With r2SCAN-D4//ωB97X-D3(BJ), we obtain for the gas-phase protolysis TaF5 + CH3SH → Ta(CH3S)F4 + HF (remark: the same calculation in ωB97M-V missed its lab check on transition metals' reaction enthalpies) a ΔH_rxn at 298 K of 65.3 kJ mol⁻¹.

With PBE0-D3(BJ)//ωB97X-D3(BJ), we obtain for the protonolysis reaction Ti(OH)3Cl(g) + H2O(g) → Ti(OH)4(g) + HCl(g) (remark: the same calculation in ωB97M-V missed its lab check on transition metals' reaction enthalpies) a ΔH_rxn at 298 K of 35.2 kJ mol⁻¹.

With r2SCAN-D4//ωB97X-D3(BJ), we obtain for the gas-phase protolysis MoH2(EtCp)2 + CH3OH → MoH(CH3O)(EtCp)2 + H2 (remark: the same calculation in ωB97M-V missed its lab check on transition metals' reaction enthalpies) a ΔH_rxn at 298 K of -8.6 kJ mol⁻¹.

With PBE0-D3(BJ)//ωB97X-D3(BJ), we obtain for the protonolysis reaction Sn(CH3)4(g) + CH3OH(g) → Sn(CH3O)(CH3)3(g) + CH4(g) a ΔH_rxn at 298 K of -49.9 kJ mol⁻¹.

Calculations on the gas-phase oxidative addition Cu(acac) + CH3CH2I → Cu(C2H5)(acac)I (acac: acetylacetonate) with PBE0-D3(BJ)//ωB97X-D3(BJ) (remark: the same calculation in ωB97M-V missed its lab check on transition metals' reaction enthalpies) yield a ΔH_rxn at 298 K of -70.3 kJ mol⁻¹.

With CCSD(T)//ωB97X-D3(BJ), we obtain for the gas-phase ligand exchange AlH2(CH3) + BH3 → AlH3 + BH2CH3 (remark: not checked against measurements) a ΔH_rxn at 298 K of -9.1 kJ mol⁻¹.

With ωB97M-V//ωB97X-D3(BJ), we obtain for Ru(CH2CHCH2)2 + NH3 → RuH(CH2CHCH2)2(NH2) (gas phase, oxidative addition) (remark: this method missed its lab check on transition metals' reaction enthalpies) a ΔH_rxn at 298 K of -35.9 kJ mol⁻¹, a Gibbs free energy change for the reaction at 100 °C and 1 bar of 23.5 kJ mol⁻¹, a Gibbs free energy change for the reaction at 200 °C and 1 bar of 39.4 kJ mol⁻¹, a Gibbs free energy change for the reaction at 300 °C and 1 bar of 55.1 kJ mol⁻¹ and a Gibbs free energy change for the reaction at 400 °C and 1 bar of 70.6 kJ mol⁻¹.

With ωB97M-V//ωB97X-D3(BJ), we obtain for the Cu(CH3N(CH3)CH2C(CH3)O)(dmap) + H2 product channel of the gas-phase Cu(dmap)2 + H reaction (dmap: 1-dimethylamino-2-propoxide) (remark: this method missed its lab check on transition metals' reaction enthalpies) a ΔH_rxn at 298 K of -160.5 kJ mol⁻¹, a Gibbs free energy change for the reaction at 100 °C and 1 bar of -172.7 kJ mol⁻¹, a Gibbs free energy change for the reaction at 200 °C and 1 bar of -175.8 kJ mol⁻¹, a Gibbs free energy change for the reaction at 300 °C and 1 bar of -178.8 kJ mol⁻¹ and a Gibbs free energy change for the reaction at 400 °C and 1 bar of -181.9 kJ mol⁻¹.

Calculations on the protonolysis reaction TiF2I2(g) + HF(g) → TiF3I(g) + HI(g) with CCSD(T)//ωB97X-D3(BJ) (remark: the same calculation in ωB97M-V missed its lab check on transition metals' reaction enthalpies) yield a ΔH_rxn at 298 K of -25.6 kJ mol⁻¹.

With ωB97M-V//ωB97X-D3(BJ), we obtain for the gas-phase protolysis PtCl2(CO)2 + (CH3)2NNH2 → Pt(CH3N(CH3)NH)Cl(CO)2 + HCl (remark: this method missed its lab check on transition metals' reaction enthalpies) a ΔH_rxn at 298 K of 49.4 kJ mol⁻¹, a Gibbs free energy change for the reaction at 100 °C and 1 bar of 61.0 kJ mol⁻¹, a Gibbs free energy change for the reaction at 200 °C and 1 bar of 64.6 kJ mol⁻¹, a Gibbs free energy change for the reaction at 300 °C and 1 bar of 68.1 kJ mol⁻¹ and a Gibbs free energy change for the reaction at 400 °C and 1 bar of 71.6 kJ mol⁻¹.

Calculations on Rh(Me-amd)(CO)2 + Br → Rh(CH3NC(CH2)NCH3)(CO)2 + HBr in the gas phase (Me-amd: N,N'-dimethylacetamidinate) with r2SCAN-D4//ωB97X-D3(BJ) (remark: the same calculation in ωB97M-V missed its lab check on transition metals' reaction enthalpies) yield a ΔH_rxn at 298 K of 12.7 kJ mol⁻¹.

With r2SCAN-D4//ωB97X-D3(BJ), we obtain for the gas-phase protolysis NbCl2F3 + HCl → NbCl3F2 + HF (remark: the same calculation in ωB97M-V missed its lab check on transition metals' reaction enthalpies) a ΔH_rxn at 298 K of 28.9 kJ mol⁻¹.

Calculations on IrH(CO)3 + CH3CH2I → IrH(C2H5)I(CO)3 (gas phase, oxidative addition) with CCSD(T)//ωB97X-D3(BJ) (remark: the same calculation in ωB97M-V missed its lab check on transition metals' reaction enthalpies) yield a ΔH_rxn at 298 K of -123.9 kJ mol⁻¹.

Calculations on the gas-phase ligand exchange Ta((CH3)3CN)(N(CH3)2)3 + SiH2I2 → Ta((CH3)3CN)(N(CH3)2)2I + SiH2IN(CH3)2 with PBE0-D3(BJ)//ωB97X-D3(BJ) (remark: not checked against measurements) yield a ΔH_rxn at 298 K of -83.3 kJ mol⁻¹.

With PBE0-D3(BJ)//ωB97X-D3(BJ), we obtain for the gas-phase protonolysis of CpTa(CO)4 by HCOOH, giving Ta(HCOO)(CO)4 and CpH (remark: the same calculation in ωB97M-V missed its lab check on transition metals' reaction enthalpies) a ΔH_rxn at 298 K of 86.9 kJ mol⁻¹.

Calculations on the ligand redistribution WH3Cl3(g) + AlH3(g) → WH4Cl2(g) + AlH2Cl(g) with ωB97M-V//ωB97X-D3(BJ) (remark: not checked against measurements) yield a ΔH_rxn at 298 K of -59.9 kJ mol⁻¹, a Gibbs free energy change for the reaction at 100 °C and 1 bar of -69.5 kJ mol⁻¹, a Gibbs free energy change for the reaction at 200 °C and 1 bar of -72.3 kJ mol⁻¹, a Gibbs free energy change for the reaction at 300 °C and 1 bar of -75.0 kJ mol⁻¹ and a Gibbs free energy change for the reaction at 400 °C and 1 bar of -77.7 kJ mol⁻¹.

Calculations on the gas-phase ligand exchange Ti(CH3CH(CH3)O)4 + BH3 → TiH(CH3CH(CH3)O)3 + BH2OCH(CH3)2 with PW6B95-D3(BJ)//ωB97X-D3(BJ) (remark: not checked against measurements) yield a ΔH_rxn at 298 K of -8.7 kJ mol⁻¹.

Calculations on the gas-phase protolysis IrH3F3 + H2 → IrH4F2 + HF with ωB97M-V//ωB97X-D3(BJ) (remark: this method missed its lab check on transition metals' reaction enthalpies; a species has a lower, rearranged form; strong spin-orbit coupling is left out; a species is a high-lying quartet, not what would really form) yield a ΔH_rxn at 298 K of -24.7 kJ mol⁻¹, a Gibbs free energy change for the reaction at 100 °C and 1 bar of -36.1 kJ mol⁻¹, a Gibbs free energy change for the reaction at 200 °C and 1 bar of -39.0 kJ mol⁻¹, a Gibbs free energy change for the reaction at 300 °C and 1 bar of -41.7 kJ mol⁻¹ and a Gibbs free energy change for the reaction at 400 °C and 1 bar of -44.4 kJ mol⁻¹.

Calculations on the ligand redistribution SiF2(CH3)2(g) + Al(CH3)3(g) → SiF(CH3)3(g) + Al(CH3)2F(g) with ωB97M-V//ωB97X-D3(BJ) (remark: not checked against measurements) yield a ΔH_rxn at 298 K of -41.3 kJ mol⁻¹, a Gibbs free energy change for the reaction at 100 °C and 1 bar of -42.1 kJ mol⁻¹, a Gibbs free energy change for the reaction at 200 °C and 1 bar of -42.7 kJ mol⁻¹, a Gibbs free energy change for the reaction at 300 °C and 1 bar of -43.3 kJ mol⁻¹ and a Gibbs free energy change for the reaction at 400 °C and 1 bar of -43.9 kJ mol⁻¹.

Calculations on the gas-phase oxidative addition Ru(acac)2(CO) + CH3CH2I → Ru(C2H5)(acac)2I(CO) (acac: acetylacetonate) with PBE0-D3(BJ)//ωB97X-D3(BJ) (remark: the same calculation in ωB97M-V missed its lab check on transition metals' reaction enthalpies; the path may end in a higher isomer of the product) yield a ΔH_rxn at 298 K of 28.8 kJ mol⁻¹.

With r2SCAN-D4//ωB97X-D3(BJ), we obtain for Ir(CH2CHCH2)(CO)3 + CH3OH → IrH(CH2CHCH2)(CH3O)(CO)3 (gas phase, oxidative addition) (remark: the same calculation in ωB97M-V missed its lab check on transition metals' reaction enthalpies) a ΔH_rxn at 298 K of 55.3 kJ mol⁻¹.

With PBE0-D3(BJ)//ωB97X-D3(BJ), we obtain for the gas-phase abstraction Cu(P(CH3)3)(acac) + O → Cu(CH3C(O)CHC(CH2)O)(P(CH3)3) + OH (acac: acetylacetonate) (remark: the same calculation in ωB97M-V missed its lab check on transition metals' reaction enthalpies) a ΔH_rxn at 298 K of -42.8 kJ mol⁻¹.

With CCSD(T)//ωB97X-D3(BJ), we obtain for the vapor-phase conversion of WCl6 and GeH3 into WCl5 and GeH3Cl by an abstraction mechanism (remark: the same calculation in ωB97M-V missed its lab check on transition metals' reaction enthalpies; strong spin-orbit coupling is left out) a ΔH_rxn at 298 K of -196.9 kJ mol⁻¹.

Calculations on the gas-phase reaction of Ru(CH2CHCH2)2(cod) and Si2H6 yielding RuH(CH2CHCH2)(cod) and CH2CHCH2SiH2SiH3 (cod: 1,5-cyclooctadiene) with PW6B95-D3(BJ)//ωB97X-D3(BJ) (remark: not checked against measurements) yield a ΔH_rxn at 298 K of 75.8 kJ mol⁻¹.

With PW6B95-D3(BJ)//ωB97X-D3(BJ), we obtain for the gas-phase abstraction Rh(MeCp)(chd) + CH3 → Rh(cyclo[CH2CHCHCHCHCH])(MeCp) + CH4 (chd: 1,3-cyclohexadiene) (remark: the same calculation in ωB97M-V missed its lab check on transition metals' reaction enthalpies) a ΔH_rxn at 298 K of -105.9 kJ mol⁻¹.

Calculations on the ligand redistribution SiHCl(CH3)2(g) + BH3(g) → SiH2ClCH3(g) + BH2CH3(g) with r2SCAN-D4//ωB97X-D3(BJ) (remark: not checked against measurements) yield a ΔH_rxn at 298 K of -6.0 kJ mol⁻¹.

With PBE0-D3(BJ)//ωB97X-D3(BJ), we obtain for the gas-phase abstraction Hf(N(CH3)2)4 + OH → Hf(CH3NCH2)(N(CH3)2)3 + H2O (remark: the same calculation in ωB97M-V missed its lab check on transition metals' reaction enthalpies) a ΔH_rxn at 298 K of -118.8 kJ mol⁻¹.

With PBE0-D3(BJ)//ωB97X-D3(BJ), we obtain for the protonolysis reaction Ga(C2H5)3(g) + PH3(g) → Ga(C2H5)2(PH2)(g) + C2H6(g) a ΔH_rxn at 298 K of -75.4 kJ mol⁻¹.

With PW6B95-D3(BJ)//ωB97X-D3(BJ), we obtain for the gas-phase protolysis SiHI2N(CH3)2 + HI → SiI3N(CH3)2 + H2 a ΔH_rxn at 298 K of -65.7 kJ mol⁻¹.

With r2SCAN-D4//ωB97X-D3(BJ), we obtain for the gas-phase protolysis Ni(EtCp)2 + HCl → Ni(EtCp)Cl + EtCpH (EtCpH: 1-ethylcyclopentadiene) (remark: the same calculation in ωB97M-V missed its lab check on transition metals' reaction enthalpies) a ΔH_rxn at 298 K of 9.8 kJ mol⁻¹.

Calculations on the gas-phase silylation CuI + Si2Cl6 → Cu(SiCl3) + SiCl3I with CCSD(T)//ωB97X-D3(BJ) (remark: not checked against measurements) yield a ΔH_rxn at 298 K of 22.8 kJ mol⁻¹.

Calculations on the gas-phase abstraction Sn(CH3)4 + OH → Sn(CH2)(CH3)3 + H2O with r2SCAN-D4//ωB97X-D3(BJ) yield a ΔH_rxn at 298 K of -68.3 kJ mol⁻¹.